Calculated properties

- ordered Sn₀.₁Si₀.₉ (space group #8), substitutional germanium on the silicon site (site 1 of 5), 1 in 27: GFN1-xTB (tight binding) calculated energy separation between the highest filled and lowest empty states 0.130 eV
- In₆N₂PAs₃ (space group #1), neutral nitrogen vacancy (site 2 of 2), 24-atom cell: DFT (PBEsol) calculated energy separation between the highest filled and lowest empty states 0.000 eV
- TiSn3S5Se3 (space group Pm), Sc substituting for Ti, 1 in 4: rev-vdW-DF2 calculated energy separation between the highest filled and lowest empty states 0.000 eV
- Ga₆Al₂NP₇ (space group #160), substitutional selenium on the phosphorus site (site 3 of 7), 1 in 21: HSE06 hybrid DFT calculated energy separation between the highest filled and lowest empty states 0.000 eV
- Mg₂Nb₂O₇ (space group #2), neutral magnesium-on-niobium antisite (6-fold site), 44-atom cell: mBEEF calculated energy separation between the highest filled and lowest empty states 0.908 eV
- In8As7Sb (space group R3), Se substituting for As (site 2 of 3), 1 in 14: DFT (PBEsol) calculated energy separation between the highest filled and lowest empty states 0.000 eV
- UCdO₄ (space group #166), substitutional silver on the cadmium site, 1 in 4: RS-DDH calculated energy separation between the highest filled and lowest empty states 1.826 eV, total spin magnetic moment of the cell 1 μB, largest atomic spin magnetic moment 0.442 μB
- chalcopyrite ZnGeAs₂, substitutional sodium on the germanium site, 25% Na: WC calculated energy separation between the highest filled and lowest empty states 0.000 eV